Hf2N2IBr, sheet, bilayer, one layer rotated by 180°, I directly above Hf; DFT-LDA; calculated direct band gap: 1.821 eV
trigonal ReMoSSeTe2 (space group P3m1), 1:1 superlattice; r2SCAN+rVV10; mean density of states in a window of roughly ±0.4 eV centred on EF: 0.448 states/eV per atom
Li2TaNbO6 (space group R3); MS2 (remark: doubtful: it includes the strain energy of another functional's geometry); formation enthalpy: -2.78 eV/atom
tetragonal ordered CdS0.5Se0.5 (space group P-4m2); PBE+D3(BJ) (remark: doubtful: it includes the strain energy of another functional's geometry); formation enthalpy: -0.60 eV/atom
orthorhombic ordered Ta0.5Nb0.5W2 (space group Cmmm), 1:1 superlattice; GGA-PBEsol; ρ_calc: 17.22 g cm⁻³; average distance from each atom to its closest neighbor: 2.725 Å; unit-cell edge length a: 3.179 Å; length of lattice vector b: 4.523 Å; c lattice constant: 13.53 Å; mean nearest-neighbour (NN) distance of tantalum for a coordination number of 8: 2.775 Å
BaSrZrSnO6 (space group P4mm), 1 + 1 superlattice; rigid-ion Morse (force field); cell volume per atom: 14.2 Å³/atom
Bi2SeTe2, sheet, two layers, turned 180°, Te over Te; HSE; calculated E_gap: 1.11 eV
ZrSnS4 (space group Cmmm); GGA-PBEsol; mean density of states in a window of roughly ±0.4 eV centred on EF: 0.122 states/eV per atom